rev-vdW-DF2 gives OH adsorbed on O-precovered Rh(111) with 11.9 O atoms per nm² (lateral cell area: 1.01 nm²) a shortest O–Rh bond length between adsorbate and surface of 2.09 angstrom and a length of the O–H bond in the adsorbed state of 0.98 angstrom.